Simulation summary

At the r2SCAN level, ZnLuAlSe<sub>4</sub> (I-4) (pressure: 2 GPa) shows a median ħω of optical transitions of 5.419 eV.